Simulation summary

compound & symmetry & theory & formation enthalpy [eV per atom] \\
\hline
Be3CdS4 & P2_1 & r²SCAN+rVV10 & -1.09 \\
In2C3N6 & P312 & r2SCAN meta-GGA & -0.02 \\
Pt3Ir2 & R-3m & r2SCAN meta-GGA & 0.01 \\
BaIn2SiSe2S4 & Fdd2 & HSE06+D3 & -1.04 \\
Ni9Pa2P & P-6m2 & r2SCAN meta-GGA & -0.44 \\
SrIn2P2 & R-3m & HSE06+D3 & -0.73 \\
GdZn15GaGe15As24P8 & P1 & r2SCAN meta-GGA & -0.26 \\
CsSc4As2Te3 & P-6m2 & r²SCAN+rVV10 & -1.51 \\
Zn2CdPt & I4/mmm & r2SCAN meta-GGA & -0.30 \\
W2NbSeS4Cl & R3m & r²SCAN+rVV10 & -1.04 \\
Ga5CoNb & P4/mmm & BEEF-vdW & -0.17 \\
CdZn3In2Al2As4S4 & P1 & DFT-LDA & -0.54 \\
CaRb2O2 & Ibam & r2SCAN meta-GGA & -1.87 \\
TiLiO2F & C2/m & r²SCAN+rVV10 & -3.25 \\
W3Cs8TeO16 & Pm & r2SCAN meta-GGA & -2.17 \\
IrSr2LiO6 & I4/m & HSE06 hybrid DFT & -1.76 \\
WZnBa2O6 & Fm-3m & r2SCAN meta-GGA & -2.71 \\
Ca3Ba2Si2N6 & C2/m & r2SCAN meta-GGA & -1.18 \\
AlFeO3 & R-3 & r²SCAN+U & -2.51 \\
Y6Ge4SiTe & P2_1/m & r2SCAN meta-GGA & -1.08 \\
CuNa2Sb & Cmcm & r²SCAN+rVV10 & -0.35 \\
MnCoGe & Ima2 & r2SCAN meta-GGA & -0.24 \\
Sn12GdSr2RbO16 & P3 & r2SCAN meta-GGA & -1.79 \\
Y2O2(CN2) & P-3m1 & r²SCAN+rVV10 & -2.44 \\
Ir3CoTc6 & P2_1/m & r2SCAN meta-GGA & -0.21 \\
Zr2CN & R-3m & DFT (PBEsol) & -1.47 \\
V3C2 & R-3c & r2SCAN meta-GGA & -0.57 \\
eta-Hf3N2 & R-3m & r2SCAN meta-GGA & -1.61 \\
PdV2O6 & P-1 & r²SCAN+U+rVV10 & -1.82 \\
Zr31Sc8Ba & P-6m2 & r2SCAN meta-GGA & 0.06 \\
Cu3Pt4 & P6_3/mmc & r2SCAN meta-GGA & -0.15 \\
Hg2TiTe4 & I-4 & r²SCAN+rVV10 & -0.30 \\